Simulation summary

| formula | space group | system | functional | lattice constant a [Å] | lattice constant c [Å] | mean distance from the doped site to its 10 nearest neighbours [Å] | change in volume per atom [%] |
|---|---|---|---|---|---|---|---|
| Cs3MnF7 | P4/mbm | Sr substituting for Cs (10-fold site), 1 in 12 | DFT-r2SCAN | 8.321 | 6.122 | 2.741 | -2.194 |